We ran LDA on a substitutional Sb impurity at the P site in Cu₂PS₄ (I4̄2m) (1/8 substitution) and found that its density of electronic states g(E) within roughly 0.4 eV on either side of the Fermi level is 0.676 states/eV per atom.
When neutral interstitial vanadium in VSiC₂ (P3m1) (periodic cell with 48 atoms) is calculated with PBEsol, the density of electronic states g(E) within roughly 0.4 eV on either side of the Fermi level is 0.458 states/eV per atom.